First-principles data

melt-quenched amorphous InGaZnO4 (quench rate 3 K/ps), In atom (bonded to 6 O; to 5 O without the defect; 3.75 Å from the defect) at an O vacancy (charge +2; the missing O was bonded to 1 In, 1 Ga and 1 Zn; nearest metals Ga at 2.2 Å, In at 2.3 Å, Zn at 2.3 Å, Zn at 2.7 Å and Zn at 3.2 Å); r2SCAN (remark: such values missed their lab check, which had only other elements; a learned potential made the glass); quadrupole coupling C_Q of ¹¹⁵In 280 MHz; field-gradient asymmetry η 0.88